PBE gives In$_{6}$PAs$_{3}$Sb$_{2}$ (P3m1) (-2.4% (0001) biaxial strain) a ΔE vs. the undeformed cell of 12.29 meV per atom and a direction-averaged in-plane stress σ$_{ip}$ (positive for tension) of -2.533 GPa.
PW91 predicts that InTl$_{2}$SbS$_{4}$ (P$\bar{4}$2m) has a harmonic average of the effective mass of holes over crystal directions of 0.651 m_0.